Simulation summary

DFT (PBEsol) run on HfV4Zr (F-43m), point defect Zr_V^{0}, 24-atom cell finished: density of states within about 0.4 eV of the Fermi level = 1.674 states/eV per atom
DFT (PBEsol) run on Ba2Sr3InGa5 (P-6m2), Zn substituting for Ga (3-fold site), 1 in 20 finished: density of states within about 0.4 eV of the Fermi level = 0.582 states/eV per atom
BLYP run on InPt3 (C2/m) finished: density of states within about 0.4 eV of the Fermi level = 0.603 states/eV per atom
HSE06 hybrid DFT run on AuPd2SbSn (P3m1), point defect Ga_Sn, 1 in 6 finished: density of states within about 0.4 eV of the Fermi level = 0.288 states/eV per atom
mBEEF run on Ir2La7Te2 (Imm2), point defect V_La^{0} (site 1 of 4), 33-atom cell finished: density of states within about 0.4 eV of the Fermi level = 0.973 states/eV per atom
optB88-vdW run on HfSn2Ti3 (Amm2) finished: density of states within about 0.4 eV of the Fermi level = 0.914 states/eV per atom
DFT (PBEsol) run on MgRh5Y4 (P4/mmm), point defect Ti_Y (14-fold site), 1 in 16 finished: density of states within about 0.4 eV of the Fermi level = 0.445 states/eV per atom
DFT-LDA run on As4Ga6NSb (Cm), point defect V_As^{0} (site 4 of 4), 36-atom cell finished: density of states within about 0.4 eV of the Fermi level = 0.140 states/eV per atom
TM run on AlGa2N2P (P3m1) finished: density of states within about 0.4 eV of the Fermi level = 0.100 states/eV per atom
HSE06+D3(BJ) run on HfSTe7Zr3 (P3m1), point defect V_Zr^{0} (site 2 of 3), 48-atom cell finished: density of states within about 0.4 eV of the Fermi level = 0.229 states/eV per atom
r²SCAN+SOC run on CuMo15N16 (P3m1) finished: density of states within about 0.4 eV of the Fermi level = 0.401 states/eV per atom
optB88-vdW run on LaSbY (P4/nmm) finished: density of states within about 0.4 eV of the Fermi level = 1.062 states/eV per atom
r2SCAN meta-GGA run on GeTe3Ti, point defect P_Te in a sheet, 1 in 24 (remark: doubtful: the cells may be in different spin or electronic states, so their differences needn't come from the stated change) finished: density of states within about 0.4 eV of the Fermi level = 0.612 states/eV per atom
LAK run on Pd2Si (P4/nmm) finished: density of states within about 0.4 eV of the Fermi level = 0.159 states/eV per atom
r²SCAN+SOC run on B8MgTa3 (P6/mmm), point defect Ca_Mg, 1 in 4 finished: density of states within about 0.4 eV of the Fermi level = 0.225 states/eV per atom
AM05 run on Co2Si2Zr (I4/mmm), point defect Au_Co, 1 in 10 finished: density of states within about 0.4 eV of the Fermi level = 0.621 states/eV per atom
r²SCAN+SOC run on Au2In2Pd3 (R-3m), point defect V_Pd^{0} (14-fold site), 28-atom cell finished: density of states within about 0.4 eV of the Fermi level = 0.339 states/eV per atom
DFT (PBEsol) run on Al2LaPd4Y (P-6m2), point defect Ga_Al, 1 in 8 finished: density of states within about 0.4 eV of the Fermi level = 0.537 states/eV per atom
HSE06 hybrid DFT run on Au4Ga3La (P4/mmm) finished: density of states within about 0.4 eV of the Fermi level = 0.372 states/eV per atom
r2SCAN meta-GGA run on Al8CuRh2 (C2/m) finished: density of states within about 0.4 eV of the Fermi level = 0.279 states/eV per atom
r2SCAN meta-GGA run on FePt4 (R-3m) finished: density of states within about 0.4 eV of the Fermi level = 0.952 states/eV per atom, spin polarisation near the Fermi level = -10.98 %, largest spin moment on one atom = 3.215 μB
MS0 run on BaPtTi (P4/nmm), point defect Au_Pt, 1 in 8 finished: density of states within about 0.4 eV of the Fermi level = 1.092 states/eV per atom
r²SCAN+D3(BJ) run on Pd2SSeTe2, point defect Cl_Se in a sheet, 1 in 4 finished: density of states within about 0.4 eV of the Fermi level = 0.417 states/eV per atom
TM run on NiAl2O4 (nickel(II) aluminate) (I41/amd), point defect Te_Ni, 1 in 4 finished: density of states within about 0.4 eV of the Fermi level = 0.150 states/eV per atom, spin polarisation near the Fermi level = -47.83 %, net spin moment of the cell = 4.091 μB, largest spin moment on one atom = 1.417 μB
r2SCAN meta-GGA run on HgLaPd (P31m), point defect Co_Pd (next to 6 Hg and 3 La), 1 in 9 finished: density of states within about 0.4 eV of the Fermi level = 0.675 states/eV per atom, spin polarisation near the Fermi level = -2.52 %, net spin moment of the cell = 1.539 μB, largest spin moment on one atom = 1.815 μB
r2SCAN meta-GGA run on CPbZr2 MAX phase, point defect V_C^{0}, 32-atom cell finished: density of states within about 0.4 eV of the Fermi level = 0.480 states/eV per atom
r²SCAN+D3(BJ) run on Al4Ga3MgSr2 (C222), point defect Si_Ga (5-fold site), 1 in 9 finished: density of states within about 0.4 eV of the Fermi level = 0.245 states/eV per atom
vdW-DF3-opt1 run on NiGeP3 (Cc), neutral B interstitial, 30-atom cell finished: density of states within about 0.4 eV of the Fermi level = 0.317 states/eV per atom
DFT (PBEsol) run on MgO4V2 (I41/amd), point defect Sb_V, 1 in 8 finished: density of states within about 0.4 eV of the Fermi level = 0.549 states/eV per atom, spin polarisation near the Fermi level = -6.81 %, net spin moment of the cell = 1.172 μB, largest spin moment on one atom = 1.588 μB
DFT-LDA run on CaCdGe (P4/nmm) finished: density of states within about 0.4 eV of the Fermi level = 0.282 states/eV per atom
DFT (PBEsol) run on HfNiP (Pnma), point defect Nb_Hf, 1 in 8 finished: density of states within about 0.4 eV of the Fermi level = 0.492 states/eV per atom
HISS run on L12 AuCu3, point defect Ni_Au, 1 in 8 finished: density of states within about 0.4 eV of the Fermi level = 0.201 states/eV per atom